Computed values

[RPBE on rescaled r2SCAN geometries] Mo (space group Im-3m), free-standing 2.37 nm thick (100) film, 15 atomic layers, 300 K, current along [001] (remark: not checked against measurements): ballistic conductance normalised to width = 24.6 G₀/nm, area-specific ballistic conductance G_bal/A = 0.801 ×10¹⁵ S/m², Sharvin conductance per unit area relative to the bulk value = 0.642, σ/σ_bulk in the constant relaxation time approximation with τ = τ_bulk = 0.417
[r2SCAN] cubic rhodium (space group Fm3̄m), freestanding (110) thin film (t = 0.67 nm), thickness: 5 atomic layers, top-side adsorbate: ordered N at 9.8 atoms/nm², temperature: 300 K, transport direction: [11̄0] (remark: not checked against measurements; magnetic here, unlike the bulk, perhaps spuriously; functionals differ widely on its moments): ballistic conductance per width G/W at -0.2 eV relative to the Fermi level = 12.9 G₀/nm, ballistic conductance per width G/W at -0.1 eV relative to the Fermi level = 12.1 G₀/nm, ballistic conductance per width G/W at +0.1 eV relative to the Fermi level = 12.3 G₀/nm, ballistic conductance per width G/W at +0.2 eV relative to the Fermi level = 11.9 G₀/nm
[RPBE on rescaled r2SCAN geometries] Nb (space group Im-3m), free-standing 2.99 nm thick (100) film, 18 atomic layers, 300 K, current along [011] (remark: not checked against measurements): ballistic conductance normalised to width = 51.0 G₀/nm, area-specific ballistic conductance G_bal/A = 1.31 ×10¹⁵ S/m², Sharvin conductance per unit area relative to the bulk value = 0.716, σ/σ_bulk in the constant relaxation time approximation with τ = τ_bulk = 0.622
[PBEsol on rescaled r2SCAN geometries] MoSi2 (space group I4/mmm), free-standing 0.59 nm thick (101) film, 6 atomic layers, both faces Si-terminated and cut 0.99 Å above the next Mo layer, with 7.4 H atoms/nm² adsorbed in an ordered layer on the top face, 300 K, current along [010] (remark: not checked against measurements): ballistic conductance normalised to width = 3.29 G₀/nm, area-specific ballistic conductance G_bal/A = 0.430 ×10¹⁵ S/m², Sharvin conductance per unit area relative to the bulk value = 3.66, σ/σ_bulk in the constant relaxation time approximation with τ = τ_bulk = 2.41, ballistic conductance ratio G/G_clean (same crystallographic direction) = 0.640
[RPBE on rescaled r2SCAN geometries] cubic nickel monoaluminide (space group Pm3̄m), freestanding (100) thin film (t = 0.72 nm), 5 atomic planes, Al termination on each side, ordered N adsorption on the top surface at 6.1 atoms nm⁻², [011] transport at 300 K (remark: not checked against measurements): ballistic conductance normalised to width = 8.11 G₀/nm, area-specific ballistic conductance G_bal/A = 0.862 ×10¹⁵ S/m², Sharvin conductance per unit area relative to the bulk value = 0.865, σ/σ_bulk in the constant relaxation time approximation with τ = τ_bulk = 0.683
[RPBE on rescaled r2SCAN geometries] cubic iridium (space group Fm3̄m), freestanding (111) thin film (t = 0.67 nm), thickness: 3 atomic layers, top-side adsorbate: ordered F at 7.8 atoms/nm², temperature: 300 K, transport direction: [12̄1] (remark: not checked against measurements): ballistic conductance per width G/W at -0.2 eV relative to the Fermi level = 14.3 G₀/nm, ballistic conductance per width G/W at -0.1 eV relative to the Fermi level = 14.7 G₀/nm, ballistic conductance per width G/W at +0.1 eV relative to the Fermi level = 14.5 G₀/nm, ballistic conductance per width G/W at +0.2 eV relative to the Fermi level = 14.5 G₀/nm
[RPBE on rescaled r2SCAN geometries] orthorhombic nickel monosilicide (space group Pnma), freestanding (010) thin film (t = 0.67 nm), thickness: 4 atomic layers, top-side adsorbate: ordered O at 3.5 atoms/nm², temperature: 300 K, transport direction: [100] (remark: not checked against measurements): ballistic conductance normalised to width = 3.58 G₀/nm, area-specific ballistic conductance G_bal/A = 0.409 ×10¹⁵ S/m², Sharvin conductance per unit area relative to the bulk value = 0.642, σ/σ_bulk in the constant relaxation time approximation with τ = τ_bulk = 0.314, ballistic conductance ratio G/G_clean (same crystallographic direction) = 0.627
[RPBE on rescaled r2SCAN geometries] cubic copper (space group Fm3̄m), freestanding (100) thin film (t = 1.07 nm), at 300 K, for charge transport in the [011] direction in a slab of 6 atomic planes (remark: not checked against measurements): ballistic conductance normalised to width = 15.6 G₀/nm, area-specific ballistic conductance G_bal/A = 1.10 ×10¹⁵ S/m², Sharvin conductance per unit area relative to the bulk value = 0.981, σ/σ_bulk in the constant relaxation time approximation with τ = τ_bulk = 0.870
[r2SCAN] cubic ruthenium aluminide (space group Pm3̄m), freestanding (110) thin film (t = 2.95 nm), thickness: 14 atomic layers, top-side adsorbate: ordered F at 7.9 atoms/nm², temperature: 300 K, transport direction: [11̄0] (remark: not checked against measurements; magnetic here, unlike the bulk, perhaps spuriously; functionals differ widely on its moments): ballistic conductance per width G/W at -0.2 eV relative to the Fermi level = 37.1 G₀/nm, ballistic conductance per width G/W at -0.1 eV relative to the Fermi level = 34.2 G₀/nm, ballistic conductance per width G/W at +0.1 eV relative to the Fermi level = 29.5 G₀/nm, ballistic conductance per width G/W at +0.2 eV relative to the Fermi level = 26.7 G₀/nm
[RPBE on rescaled r2SCAN geometries] NiSi2 (space group Fm-3m), free-standing 0.62 nm thick (111) film, 6 atomic layers, both faces Si-terminated and cut 0.78 Å above the next Ni layer, with 8 H atoms/nm² adsorbed in an ordered layer on the top face, 300 K, current along [10-1] (remark: not checked against measurements): ballistic conductance normalised to width = 4.56 G₀/nm, area-specific ballistic conductance G_bal/A = 0.559 ×10¹⁵ S/m², Sharvin conductance per unit area relative to the bulk value = 0.939, σ/σ_bulk in the constant relaxation time approximation with τ = τ_bulk = 0.729, relative contribution of the majority spin channel to the total ballistic conductance = 35 %
[PBEsol + non-self-consistent spin-orbit coupling on rescaled r2SCAN geometries] Ru2Si (space group Pnma), free-standing 0.99 nm thick (001) film, 16 atomic layers, both faces Si-terminated and cut 0.24 Å above the next Ru layer, 300 K, current along [100] (remark: not checked against measurements): ballistic conductance per width G/W at -0.2 eV relative to the Fermi level = 4.59 G₀/nm, ballistic conductance per width G/W at -0.1 eV relative to the Fermi level = 4.94 G₀/nm, ballistic conductance per width G/W at +0.1 eV relative to the Fermi level = 5.03 G₀/nm, ballistic conductance per width G/W at +0.2 eV relative to the Fermi level = 5.10 G₀/nm
[PBEsol on rescaled r2SCAN geometries] cubic aluminum (space group Fm3̄m), freestanding (111) thin film (t = 1.15 nm), thickness: 5 atomic layers, top-side adsorbate: ordered N at 7.3 atoms/nm², temperature: 300 K, transport direction: [101̄] (remark: not checked against measurements): ballistic conductance per width G/W at -0.2 eV relative to the Fermi level = 10.1 G₀/nm, ballistic conductance per width G/W at -0.1 eV relative to the Fermi level = 10.9 G₀/nm, ballistic conductance per width G/W at +0.1 eV relative to the Fermi level = 11.1 G₀/nm, ballistic conductance per width G/W at +0.2 eV relative to the Fermi level = 10.6 G₀/nm
[PBEsol on rescaled r2SCAN geometries] hexagonal molybdenum phosphide (space group P6̄m2), freestanding (0001) thin film (t = 1.11 nm), 7 atomic planes, Mo termination on each side, ordered F adsorption on the top surface at 5.5 atoms nm⁻², [11̄00] transport at 300 K (remark: not checked against measurements; functionals differ widely on its moments): ballistic conductance normalised to width = 9.28 G₀/nm, area-specific ballistic conductance G_bal/A = 0.651 ×10¹⁵ S/m², Sharvin conductance per unit area relative to the bulk value = 1.05, σ/σ_bulk in the constant relaxation time approximation with τ = τ_bulk = 0.470, ballistic conductance ratio G/G_clean (same crystallographic direction) = 0.934
[PBEsol + non-self-consistent spin-orbit coupling on rescaled r2SCAN geometries] cubic ruthenium monosilicide (space group Pm3̄m), freestanding (110) thin film (t = 0.82 nm), at 300 K, for charge transport in the [11̄0] direction in a slab of 4 atomic planes (remark: not checked against measurements): ballistic conductance normalised to width = 6.18 G₀/nm, area-specific ballistic conductance G_bal/A = 0.582 ×10¹⁵ S/m², Sharvin conductance per unit area relative to the bulk value = 1.35, σ/σ_bulk in the constant relaxation time approximation with τ = τ_bulk = 0.812
[PBEsol on rescaled r2SCAN geometries] cubic scandium trialuminide (space group Pm3̄m), freestanding (111) thin film (t = 0.47 nm), at 300 K, for charge transport in the [101̄] direction in a slab of 2 atomic planes (remark: not checked against measurements): ballistic conductance normalised to width = 5.17 G₀/nm, area-specific ballistic conductance G_bal/A = 0.852 ×10¹⁵ S/m², Sharvin conductance per unit area relative to the bulk value = 1.48, σ/σ_bulk in the constant relaxation time approximation with τ = τ_bulk = 0.730
[r2SCAN] cubic cobalt disilicide (space group Fm3̄m), freestanding (111) thin film (t = 1.23 nm), 12 atomic planes, both sides ending in Si 0.77 Å above the adjacent Co plane as cut, ordered F overlayer adsorbed on the upper side at 8.2 atoms nm⁻², current in the [12̄1] direction at 300 K (remark: not checked against measurements): ballistic conductance normalised to width = 11.0 G₀/nm, area-specific ballistic conductance G_bal/A = 0.694 ×10¹⁵ S/m², Sharvin conductance per unit area relative to the bulk value = 0.854, σ/σ_bulk in the constant relaxation time approximation with τ = τ_bulk = 0.695, ballistic conductance ratio G/G_clean (same crystallographic direction) = 0.815
[RPBE on rescaled r2SCAN geometries] hexagonal tungsten carbide (space group P6̄m2), freestanding (0001) thin film (t = 4.97 nm), 35 atomic layers, W-terminated on both sides, T = 300 K, transport along [11̄00] (remark: not checked against measurements; its bands differ slightly from the self-consistent ones): ballistic conductance normalised to width = 19.4 G₀/nm, area-specific ballistic conductance G_bal/A = 0.300 ×10¹⁵ S/m², Sharvin conductance per unit area relative to the bulk value = 1.09, σ/σ_bulk in the constant relaxation time approximation with τ = τ_bulk = 1.08
[RPBE on rescaled r2SCAN geometries] RhSi (space group P213), free-standing 0.81 nm thick (111) film, 12 atomic layers, unlike faces with the top one Rh-terminated and cut 0.81 Å above the next Si layer, 300 K, current along [10-1] (remark: not checked against measurements; very sensitive to the Fermi level): ballistic conductance normalised to width = 2.63 G₀/nm, area-specific ballistic conductance G_bal/A = 0.248 ×10¹⁵ S/m², Sharvin conductance per unit area relative to the bulk value = 2.39, σ/σ_bulk in the constant relaxation time approximation with τ = τ_bulk = 1.18
[PBEsol on rescaled r2SCAN geometries] cubic tantalum (space group Im3̄m), freestanding (100) thin film (t = 0.66 nm), at 300 K, for charge transport in the [011] direction in a slab of 4 atomic planes (remark: not checked against measurements): ballistic conductance per width G/W at -0.2 eV relative to the Fermi level = 9.07 G₀/nm, ballistic conductance per width G/W at -0.1 eV relative to the Fermi level = 8.47 G₀/nm, ballistic conductance per width G/W at +0.1 eV relative to the Fermi level = 8.21 G₀/nm, ballistic conductance per width G/W at +0.2 eV relative to the Fermi level = 10.3 G₀/nm
[PBEsol] hexagonal cobalt (space group P6₃/mmc), freestanding (0001) thin film (t = 0.99 nm), at 300 K, for charge transport in the [112̄0] direction in a slab of 5 atomic planes (remark: not checked against measurements; a lower magnetic state may have been missed): ballistic conductance per width G/W at -0.2 eV relative to the Fermi level = 15.9 G₀/nm, ballistic conductance per width G/W at -0.1 eV relative to the Fermi level = 16.6 G₀/nm, ballistic conductance per width G/W at +0.1 eV relative to the Fermi level = 15.8 G₀/nm, ballistic conductance per width G/W at +0.2 eV relative to the Fermi level = 16.2 G₀/nm
[PBEsol on rescaled r2SCAN geometries] cubic AlIr (space group Pm3̄m), freestanding (111) thin film (t = 1.82 nm), 21 atomic layers, Al-terminated on both sides, T = 300 K, transport along [12̄1] (remark: not checked against measurements): ballistic conductance per width G/W at -0.2 eV relative to the Fermi level = 11.5 G₀/nm, ballistic conductance per width G/W at -0.1 eV relative to the Fermi level = 9.82 G₀/nm, ballistic conductance per width G/W at +0.1 eV relative to the Fermi level = 7.77 G₀/nm, ballistic conductance per width G/W at +0.2 eV relative to the Fermi level = 6.90 G₀/nm
[RPBE on rescaled r2SCAN geometries] cubic trimolybdenum silicide (space group Pm3̄n), freestanding (100) thin film (t = 0.43 nm), 3 atomic layers thick, two Mo/Si-terminated surfaces, T = 300 K, current parallel to the more resistive in-plane <100> axis (remark: not checked against measurements): ballistic conductance normalised to width = 5.18 G₀/nm, area-specific ballistic conductance G_bal/A = 0.931 ×10¹⁵ S/m², Sharvin conductance per unit area relative to the bulk value = 1.16, σ/σ_bulk in the constant relaxation time approximation with τ = τ_bulk = 0.923, relative contribution of the majority spin channel to the total ballistic conductance = 44 %
[r2SCAN] tetragonal tungsten disilicide (space group I4/mmm), freestanding (110) thin film (t = 0.23 nm), 1 atom thick, at 300 K, current in the [11̄0] direction (remark: not checked against measurements; magnetic here, unlike the bulk, perhaps spuriously): ballistic conductance normalised to width = 4.97 G₀/nm, area-specific ballistic conductance G_bal/A = 1.70 ×10¹⁵ S/m², Sharvin conductance per unit area relative to the bulk value = 12.9, σ/σ_bulk in the constant relaxation time approximation with τ = τ_bulk = 16.1, relative contribution of the majority spin channel to the total ballistic conductance = 41 %
[PBEsol on rescaled r2SCAN geometries] Ru (space group P63/mmc), free-standing 0.47 nm thick (10-10) film, 4 atomic layers, both faces Ru-terminated and cut 0.78 Å above the next layer, 300 K, current along [0001] (remark: not checked against measurements): ballistic conductance per width G/W at -0.2 eV relative to the Fermi level = 10.9 G₀/nm, ballistic conductance per width G/W at -0.1 eV relative to the Fermi level = 10.6 G₀/nm, ballistic conductance per width G/W at +0.1 eV relative to the Fermi level = 12.3 G₀/nm, ballistic conductance per width G/W at +0.2 eV relative to the Fermi level = 9.90 G₀/nm
[PBEsol on rescaled r2SCAN geometries] W (space group Im-3m), free-standing 1.83 nm thick (111) film, 20 atomic layers, 300 K, current along [10-1] (remark: not checked against measurements): ballistic conductance normalised to width = 9.73 G₀/nm, area-specific ballistic conductance G_bal/A = 0.414 ×10¹⁵ S/m², Sharvin conductance per unit area relative to the bulk value = 0.456, σ/σ_bulk in the constant relaxation time approximation with τ = τ_bulk = 0.223
[PBEsol] CoAl (space group Pm-3m), free-standing 0.4 nm thick (110) film, 2 atomic layers, 300 K, current along [1-10] (remark: not checked against measurements; functionals differ widely on its moments): ballistic conductance normalised to width = 7.21 G₀/nm, area-specific ballistic conductance G_bal/A = 1.40 ×10¹⁵ S/m², Sharvin conductance per unit area relative to the bulk value = 3.21, σ/σ_bulk in the constant relaxation time approximation with τ = τ_bulk = 2.04, relative contribution of the majority spin channel to the total ballistic conductance = 42 %
[r2SCAN] TaN (space group P-6m2), free-standing 2.16 nm thick (0001) film, 15 atomic layers, both faces Ta-terminated, 300 K, current along [11-20] (remark: not checked against measurements; magnetic here, unlike the bulk, perhaps spuriously; functionals differ widely on its moments; another spin state competes): ballistic conductance per width G/W at -0.2 eV relative to the Fermi level = 10.4 G₀/nm, ballistic conductance per width G/W at -0.1 eV relative to the Fermi level = 8.58 G₀/nm, ballistic conductance per width G/W at +0.1 eV relative to the Fermi level = 5.97 G₀/nm, ballistic conductance per width G/W at +0.2 eV relative to the Fermi level = 5.37 G₀/nm
[PBEsol on rescaled r2SCAN geometries] TiN (space group Fm-3m), free-standing 0.45 nm thick (110) film, 3 atomic layers, 300 K, current along [1-10] (remark: not checked against measurements): ballistic conductance per width G/W at -0.2 eV relative to the Fermi level = 5.02 G₀/nm, ballistic conductance per width G/W at -0.1 eV relative to the Fermi level = 5.28 G₀/nm, ballistic conductance per width G/W at +0.1 eV relative to the Fermi level = 6.30 G₀/nm, ballistic conductance per width G/W at +0.2 eV relative to the Fermi level = 6.99 G₀/nm
[RPBE on rescaled r2SCAN geometries] orthorhombic titanium disilicide (space group Fddd), freestanding (001) thin film (t = 1.7 nm), [11̄0] transport at 300 K, thickness of 8 atomic layers, lattice parameters ordered a < b < c (remark: not checked against measurements): ballistic conductance per width G/W at -0.2 eV relative to the Fermi level = 10.1 G₀/nm, ballistic conductance per width G/W at -0.1 eV relative to the Fermi level = 10.1 G₀/nm, ballistic conductance per width G/W at +0.1 eV relative to the Fermi level = 12.0 G₀/nm, ballistic conductance per width G/W at +0.2 eV relative to the Fermi level = 13.2 G₀/nm
[RPBE on rescaled r2SCAN geometries] tetragonal copper dialuminide (space group I4/mcm), freestanding (101) thin film (t = 0.75 nm), 12 atomic planes, both sides ending in Al 0.34 Å above the adjacent Cu plane as cut, ordered H overlayer adsorbed on the upper side at 4.3 atoms nm⁻², current in the [11̄1̄] direction at 300 K (remark: not checked against measurements): ballistic conductance per width G/W at -0.2 eV relative to the Fermi level = 4.87 G₀/nm, ballistic conductance per width G/W at -0.1 eV relative to the Fermi level = 4.73 G₀/nm, ballistic conductance per width G/W at +0.1 eV relative to the Fermi level = 4.84 G₀/nm, ballistic conductance per width G/W at +0.2 eV relative to the Fermi level = 4.51 G₀/nm
[RPBE on rescaled r2SCAN geometries] cubic cobalt monosilicide (space group P2₁3), freestanding (100) thin film (t = 0.44 nm), thickness: 8 atomic layers, termination on both faces: Co/Si cut 1.32 Å above the next Co/Si layer, temperature: 300 K, current direction: more conductive in-plane <100> (remark: not checked against measurements; functionals differ widely on its moments): ballistic conductance normalised to width = 3.05 G₀/nm, area-specific ballistic conductance G_bal/A = 0.530 ×10¹⁵ S/m², Sharvin conductance per unit area relative to the bulk value = 7.04, σ/σ_bulk in the constant relaxation time approximation with τ = τ_bulk = 8.66, relative contribution of the majority spin channel to the total ballistic conductance = 53 %
[PBEsol + non-self-consistent spin-orbit coupling on rescaled r2SCAN geometries] NbAs (space group I41md), free-standing 1.18 nm thick (001) film, 8 atomic layers, unlike faces with the top one Nb-terminated, with 8.3 O atoms/nm² adsorbed in an ordered layer on the top face, 300 K, current along the less conductive in-plane <100> axis (remark: not checked against measurements): ballistic conductance per width G/W at -0.2 eV relative to the Fermi level = 6.30 G₀/nm, ballistic conductance per width G/W at -0.1 eV relative to the Fermi level = 5.94 G₀/nm, ballistic conductance per width G/W at +0.1 eV relative to the Fermi level = 3.95 G₀/nm, ballistic conductance per width G/W at +0.2 eV relative to the Fermi level = 3.84 G₀/nm